Calculated properties

the La-Mn compound LaMn (space group Pm3̄m, No. 221) (double counting: following, bands: r2scan, kelvin: 600, wavelength: 5000) was studied in r²SCAN+DMFT at 600 K, paramagnetic, from the conductivity under 0.5 eV, where its DMFT plasma frequency from the optical conductivity below 0.5 eV equals 3.84 eV.

Within r²SCAN+DMFT at 600 K with no U on the anions, paramagnetic, from the conductivity under 0.5 eV, the niobium vanadium oxide Nb₆V₃O₁₁ (space group P3̄m1, No. 164) is found to have a DMFT plasma frequency from the optical conductivity below 0.5 eV of 1.33 eV.

the potassium cobalt arsenide KCo₂As₂ (space group I4/mmm, No. 139) (double counting: fixed, bands: r2scan, kelvin: 600, wavelength: 5000) was studied in r²SCAN+DMFT at 600 K with no U on the anions and a fixed double counting, paramagnetic, from the conductivity under 0.5 eV, where its DMFT plasma frequency from the optical conductivity below 0.5 eV equals 3.17 eV.

Within r²SCAN+DMFT at 600 K with no U on the anions, paramagnetic, from the conductivity under 0.5 eV, the nickel cobalt oxide NiCoO₃ (space group P1̄, No. 2) (double counting: following, bands: r2scan, kelvin: 600, wavelength: 633) (remark: as a metal, which may be false) is found to have a DMFT plasma frequency from the optical conductivity below 0.5 eV of 2.46 eV.

Within r²SCAN+DMFT at 600 K with no U on the anions and a fixed double counting, paramagnetic, from the conductivity under 0.5 eV, the lithium calcium iron arsenide LiCaFeAs₂ (space group Cccm, No. 66) (double counting: fixed, bands: r2scan, kelvin: 600, wavelength: 5000) is found to have a DMFT plasma frequency from the optical conductivity below 0.5 eV of 2.59 eV.

the iron cobalt silicide FeCoSi₂ (space group P2₁, No. 4) (double counting: fixed, bands: pbesol, kelvin: 600, wavelength: 5000) was studied in PBEsol+DMFT at 600 K with a fixed double counting, paramagnetic, from the conductivity under 0.5 eV, where its DMFT plasma frequency from the optical conductivity below 0.5 eV equals 2.54 eV.

Within r²SCAN+DMFT at 600 K with a fixed double counting, paramagnetic, from the conductivity under 0.5 eV, YMn2H (space group C2/m) (double counting: fixed, bands: r2scan, kelvin: 600, wavelength: 5000) is found to have a DMFT plasma frequency from the optical conductivity below 0.5 eV of 3.54 eV.

Ca2Ti3N5 (space group R-3m) (double counting: following, bands: r2scan, kelvin: 600, wavelength: 5000) was studied in r²SCAN+DMFT at 600 K with no U on the anions, paramagnetic, from the conductivity under 0.5 eV, where its DMFT plasma frequency from the optical conductivity below 0.5 eV equals 2.75 eV.

Within r²SCAN+DMFT at 600 K with no U on the anions and a fixed double counting, paramagnetic, from the conductivity under 0.5 eV, the scandium manganese cobalt antimonide ScMn₃Co₄Sb₄ (space group P4̄3m, No. 215) (double counting: fixed, bands: r2scan, kelvin: 600, wavelength: 5000) is found to have a DMFT plasma frequency from the optical conductivity below 0.5 eV of 2.72 eV.

the lanthanum manganese telluride LaMnTe₄ (space group P4/nmm, No. 129) (double counting: following, kelvin: 600, wavelength: 633) was studied in r²SCAN+DMFT at 600 K with no U on the anions, paramagnetic, from the conductivity under 0.5 eV, where its DMFT plasma frequency from the optical conductivity below 0.5 eV equals 4.69 eV.

LiFeSi2 (space group Fm-3m) (double counting: fixed, bands: r2scan, kelvin: 600, wavelength: 5000) was studied in r²SCAN+DMFT at 600 K with a fixed double counting, paramagnetic, from the conductivity under 0.5 eV, where its DMFT plasma frequency from the optical conductivity below 0.5 eV equals 5.08 eV.

the Co-Ir compound Co₃Ir (space group Pm3̄m, No. 221) was studied in r²SCAN+DMFT at 600 K with a fixed double counting, paramagnetic, from the conductivity under 0.5 eV, where its DMFT plasma frequency from the optical conductivity below 0.5 eV equals 7.24 eV.

the praseodymium titanium nitride PrTiN₂ (space group Pmmn, No. 59) (double counting: following, bands: r2scan, kelvin: 600, wavelength: 5000) was studied in r²SCAN+DMFT at 600 K with no U on the anions, paramagnetic, from the conductivity under 0.5 eV, where its DMFT plasma frequency from the optical conductivity below 0.5 eV equals 4.11 eV.

Within r²SCAN+DMFT at 600 K with no U on the anions and a fixed double counting, paramagnetic, from the conductivity under 0.5 eV, Fe3N (space group C2221) is found to have a DMFT plasma frequency from the optical conductivity below 0.5 eV of 4.56 eV.

the cobalt sulfide CoS₂ (space group Pa3̄, No. 205) (double counting: fixed, bands: r2scan, kelvin: 600, wavelength: 5000) was studied in r²SCAN+DMFT at 600 K with no U on the anions and a fixed double counting, paramagnetic, from the conductivity under 0.5 eV, where its DMFT plasma frequency from the optical conductivity below 0.5 eV equals 3.14 eV.

GeRu3O8 (space group Pmmm) (double counting: following, bands: r2scan, kelvin: 600, wavelength: 633) was studied in r²SCAN+DMFT at 600 K with no U on the anions, paramagnetic, from the conductivity under 0.5 eV (remark: as a metal, which may be false), where its DMFT plasma frequency from the optical conductivity below 0.5 eV equals 3.15 eV.

Al₂Fe₂SiTe₂ (space group R3̄m, No. 166) was studied in r²SCAN+DMFT at 600 K with no U on the anions and a fixed double counting, paramagnetic, from the conductivity under 0.5 eV, where its DMFT plasma frequency from the optical conductivity below 0.5 eV equals 2.69 eV.

Within r²SCAN+DMFT at 600 K with no U on the anions, paramagnetic, from the conductivity under 0.5 eV, the vanadium oxide V₅O₆ (space group P1̄, No. 2) (double counting: following, bands: r2scan, kelvin: 600, wavelength: 633) (remark: as a metal, which may be false) is found to have a DMFT plasma frequency from the optical conductivity below 0.5 eV of 1.55 eV.

GaNi₁₁Ge₆O₂₄ (space group P3̄m1, No. 164) (double counting: following, bands: r2scan, kelvin: 600, wavelength: 5000) was studied in r²SCAN+DMFT at 600 K with no U on the anions, paramagnetic, from the conductivity under 0.5 eV, where its DMFT plasma frequency from the optical conductivity below 0.5 eV equals 1.75 eV.

Within r²SCAN+DMFT at 600 K with no U on the anions and a fixed double counting, paramagnetic, from the conductivity under 0.5 eV, the iron aluminum sulfide Fe₅AlS₈ (space group R3̄m, No. 166) is found to have a DMFT plasma frequency from the optical conductivity below 0.5 eV of 3.13 eV.

Within r²SCAN+DMFT at 600 K with no U on the anions and a fixed double counting, paramagnetic, from the conductivity under 0.5 eV, the lithium copper manganese telluride LiCu₂Mn₆Te₉ (space group P3m1, No. 156) is found to have a DMFT plasma frequency from the optical conductivity below 0.5 eV of 2.70 eV.

the strontium titanium oxide Sr₄Ti₄O₁₁ (space group Amm2, No. 38) was studied in r²SCAN+DMFT at 600 K with no U on the anions, paramagnetic, from the conductivity under 0.5 eV, where its DMFT plasma frequency from the optical conductivity below 0.5 eV equals 1.85 eV.